Y2Ca3C10 (#12) | r2SCAN | lowest plasma energy E_p over electric-field directions: 2.62 eV | second-highest principal plasma energy divided by the highest: 0.98 | flat-surface solar absorptance: 51 % | visible light transmittance of a film 10 nm thick: 91 % | Q_LSP (−ε′/ε″) at 633 nm: 1.11 | 633 nm reflectivity: 46 %